Calculated properties

aluminium nitride, molybdenum on the aluminum site, charge +2, spin 1/2, about Cs symmetry, nucleus: N with 1 Mo at 1.95 Å and 3 Al at 1.96 Å, 1.95 Å from the atom with the most spin; DD-PBE0 on HSE06 geometries; ¹⁴N Fermi contact hyperfine constant: -2.03 MHz; nitrogen-14 anisotropic hyperfine parameter (A∥ − a)/2: 3.25 MHz; ¹⁴N nuclear quadrupole coupling constant: -0.82 MHz; Voronoi atomic spin population ρ: 0.054 electrons